Computed values

At the rVV10 level, a freestanding sheet of In3Ga3STe5 (Cm) (1-layer-thick film) shows a hole eff. mass (directional harmonic avg.) of 0.414 mₑ.